Simulation summary

HSE06 gives a neutral platinum-on-aluminum antisite defect in Ta2PtAl3 [No. 166] (24-atom supercell, elemental reference states) (remark: doubtful: it includes the strain energy of another functional's geometry) a defect formation energy of -0.07 eV.
r2SCAN+rVV10 predicts that a neutral gallium-on-selenium antisite defect (site 1 of 3) in InGa3Se3S [No. 160] (32-atom supercell, elemental reference states) has a defect formation energy of 3.18 eV.
MACE-MPA-0 (machine-learned potential) gives a neutral gallium-site vacancy in Rh2AgGa2 [No. 127] (30-atom supercell, elemental reference states) a defect formation energy of 2.26 eV.
MACE-MPA-0 (machine-learned potential) gives neutral interstitial hydrogen in WMo3Se7Te [No. 6] (24-atom supercell, elemental reference states) (remark: doubtful: it includes the strain energy of another functional's geometry) a defect formation energy of 0.68 eV.
LDA gives a neutral scandium-on-tin antisite defect in Sc10Sn3Sb3 [No. 189] (32-atom supercell, elemental reference states) (remark: doubtful: it includes the strain energy of another functional's geometry) a defect formation energy of 3.07 eV.
PET-MAD-S 1.6 (machine-learned potential) gives a neutral indium-site vacancy in VNi6In [No. 123] (32-atom supercell, elemental reference states) a defect formation energy of 2.37 eV.
r2SCAN+rVV10+SOC predicts that a neutral tantalum-site vacancy (site 1 of 2) in Zr3Ta2AlC2 [No. 156] (32-atom supercell, elemental reference states) has a defect formation energy of 3.63 eV.
LAK predicts that neutral interstitial silicon in SnGe11Si2 [No. 8] (42-atom supercell, elemental reference states) (remark: doubtful: it includes the strain energy of another functional's geometry) has a defect formation energy of 4.73 eV.
r2SCAN+D4 predicts that a neutral Ag interstitial in Sr2CaAg2 [P4/mbm] (30-atom cell, from the pure elements) has a defect formation energy of 0.55 eV.
PBEsol predicts that a neutral iron-on-scandium antisite defect in ScTaFe4 [No. 216] (24-atom supercell, elemental reference states) has a defect formation energy of 0.94 eV.
rev-vdW-DF2 predicts that neutral interstitial hydrogen in Ti6GaSn2 [No. 157] (27-atom supercell, elemental reference states) (remark: doubtful: it includes the strain energy of another functional's geometry) has a defect formation energy of -0.67 eV.
PBEsol gives a neutral Ge vacancy (next to 1 C) in Ge2Si2C [Cm] (50-atom cell, from the pure elements) a defect formation energy of 1.92 eV.
PBEsol predicts that a neutral Tl-on-Te antisite (next to 3 Ti) in TlCuTiTe3 [P-1] (36-atom cell, from the pure elements) has a defect formation energy of 1.73 eV.
PBEsol gives a neutral aluminum-site vacancy (4-fold site) in BaAgAl3 [No. 107] (25-atom supercell, elemental reference states) a defect formation energy of 1.21 eV.
r2SCAN gives neutral interstitial oxygen in InAl5N4P2 [No. 8] (36-atom supercell, elemental reference states) a defect formation energy of -2.20 eV.
PET-OMat-S (machine-learned potential) predicts that a neutral titanium-on-aluminum antisite defect (next to 2 Co and 6 Ni) in TiCoNi4Al4 [No. 1] (30-atom supercell, elemental reference states) has a defect formation energy of 0.35 eV.